Computed values

Compound & Space group & Method & Result \\
\hline
Na4Er3InO8 & R-3m & r²SCAN & effective mass of conduction electrons within the a–b plane 0.34 m_e; electron effective mass along the c axis 0.52 m_e \\
SrLaON & R3m & r²SCAN & effective mass of conduction electrons within the a–b plane 0.67 m_e; electron effective mass along the c axis 0.55 m_e \\
C7H17NO7S & P-1 & r2SCAN+rVV10 & effective mass of electrons at an angle of 14° to [1−1−1] 0.77 m_e; effective mass of electrons at an angle of 9° to [11−1] 0.94 m_e; effective mass of electrons at an angle of 23° to [101] 1.9 m_e \\
KLaSiSe4 & P2_1 & r2SCAN+rVV10 & electron effective mass along the b axis 0.77 m_e; electron effective mass at 2° from the a axis 1.2 m_e; electron effective mass along a direction 2° from the reciprocal axis c* 7.8 m_e \\
AgAlSnS4 & I-4 & r²SCAN & effective mass of conduction electrons within the a–b plane 0.28 m_e; electron effective mass along the c axis 0.39 m_e \\
K4OsO6 & R-3c & r²SCAN & effective mass of conduction electrons within the a–b plane 7.0 m_e; electron effective mass along the c axis 10 m_e \\
Tl2Pb2Ge2O7 & P-3m1 & r²SCAN & effective mass of conduction electrons within the a–b plane 0.45 m_e; electron effective mass along the c axis 0.60 m_e \\
NaBaLaH6 & P3 & r²SCAN & effective mass of conduction electrons within the a–b plane 1.1 m_e; electron effective mass along the c axis 0.72 m_e \\
Rb2HgPaCl6 & R3 & r2SCAN+rVV10 & effective mass of conduction electrons within the a–b plane 36 m_e; electron effective mass along the c axis 25 m_e \\
Na2BrCl & R-3m & r²SCAN & effective mass of conduction electrons within the a–b plane 0.38 m_e; electron effective mass along the c axis 0.37 m_e \\
Ag2HfCl6 & P-31m & r2SCAN+rVV10 & effective mass of conduction electrons within the a–b plane 0.85 m_e \\
La3Co2O9 & Cc & r2SCAN+U & electron effective mass m_e* at 3° from c 43 m_e \\
Sr3SnN & C2/m & r2SCAN+rVV10 & electron effective mass along the b axis 0.24 m_e; electron effective mass along a direction 20° from the reciprocal axis c* 0.29 m_e; effective mass of electrons at an angle of 5° to [10−1] 0.36 m_e \\
C10H16FeN6O2 & Cc & r2SCAN+rVV10 & conduction-band effective mass along a 2.7 m_e; electron effective mass along the b axis 5.6 m_e \\
CuNi9O10 & P-1 & r2SCAN+U & electron effective mass at 28° from the b axis 4.0 m_e; electron effective mass along a direction 28° from the reciprocal axis c* 7.3 m_e; effective mass of conduction electrons along a direction inclined 17° to the reciprocal lattice vector a* 13 m_e \\
MnMoN2 & Pbcm & r²SCAN & electron effective mass along the c axis 0.61 m_e; conduction-band effective mass along a 0.81 m_e; electron effective mass along the b axis 1.5 m_e \\
vanadium tetrafluoride (VF4) & P2_1/c & r2SCAN+U+rVV10 & effective mass of conduction electrons along a direction inclined 27° to the reciprocal lattice vector a* 15 m_e; electron effective mass m_e* at 27° from c 16 m_e; electron effective mass along the b axis 28 m_e \\
KVCl2F & P4/mmm & r2SCAN+U & effective mass of conduction electrons within the a–b plane 1.1 m_e \\
Cs2RbCa2Cl7 & I4/mmm & r2SCAN+rVV10 & effective mass of conduction electrons within the a–b plane 0.43 m_e; electron effective mass along the c axis 0.53 m_e \\
C14H17ClO3S & P21 & r2SCAN+rVV10 & electron effective mass along the b axis 15 m_e; conduction-band effective mass along a 17 m_e \\
CsAg2Cl3 & Immm & r2SCAN+rVV10 & electron effective mass along the c axis 0.35 m_e; electron effective mass along the b axis 0.38 m_e; conduction-band effective mass along a 0.39 m_e \\
Tl4Nb2O7 & P-3m1 & r2SCAN+rVV10 & effective mass of conduction electrons within the a–b plane 0.41 m_e; electron effective mass along the c axis 0.60 m_e \\
CaOBr2 & Cm & r²SCAN & effective mass of electrons at an angle of 20° to [101] 0.29 m_e; electron effective mass along the b axis 1.6 m_e; effective mass of electrons at an angle of 21° to [10−1] 6.2 m_e \\
Na3Bi2VSe6 & C2/m & r2SCAN+rVV10 & electron effective mass at 3° from the a axis 1.1 m_e; electron effective mass along the b axis 3.2 m_e; electron effective mass along a direction 3° from the reciprocal axis c* 5.2 m_e \\